Calculated properties

formula & symmetry & method & average vacancy-set energy [eV] \\
\hline
Sc2MgAl5 & P4/mmm & r2SCAN meta-GGA & 1.38 \\